| formula | system | functional | remark | result |
|---|---|---|---|---|
| oxygen vacancy in amorphous Ga–Zn–O (Ga:Zn = 1:2) | 28 sampled sites that can trap electrons, Fermi level at the conduction band minimum | HSE06 (relaxed in HSE06) | a learned potential made the glass; not checked against measurements | percentage of sites with q = 0 as the lowest-energy charge state 86 %; percentage of sites with q = +2 as the lowest-energy charge state 14 % |
| O vacancy binding two H atoms in amorphous Ga-Zn-O (Ga:Zn = 2:1) | 8 sampled sites that can trap electrons, Fermi level at the conduction band minimum | HISS | a learned potential made the glass; not checked against measurements | percentage of sites with q = 0 as the lowest-energy charge state 100 % |
| O vacancy binding two H atoms in amorphous In-Ga-O (In:Ga = 1:5) | 8 sampled sites that can trap electrons, Fermi level at the conduction band minimum | HISS | a learned potential made the glass; not checked against measurements | percentage of sites with q = 0 as the lowest-energy charge state 100 % |
| an O vacancy in amorphous Ga2O3 | 32 sampled sites that can trap electrons, Fermi level at the conduction band minimum | r²SCAN | a learned potential made the glass; not checked against measurements | percentage of sites with q = 0 as the lowest-energy charge state 78 %; percentage of sites with q = +2 as the lowest-energy charge state 22 % |